Calculated properties

At the r2SCAN level, Th3SnN (Pm-3m) shows an average volume per atom of 24.9 A^3/atom.